Simulation summary

orthorhombic Ta5Ti5Ge6 (Amm2, orthorhombic) by r²SCAN => real relative permittivity (n² − k²) at 633 nm 6.7, imaginary dielectric function ε_2(633 nm) 23
rhombohedral Ga2ZnPd4Ca (R-3m, rhombohedral) by r²SCAN => real relative permittivity (n² − k²) at 633 nm -7.5, imaginary dielectric function ε_2(633 nm) 11
orthorhombic Ag2Ca5Si2 (Cmce, orthorhombic) by r²SCAN => real relative permittivity (n² − k²) at 633 nm 1.6, imaginary dielectric function ε_2(633 nm) 12
trigonal CuIr2Mg6 (P-3m1, trigonal) by r²SCAN => real relative permittivity (n² − k²) at 633 nm -3.5, imaginary dielectric function ε_2(633 nm) 14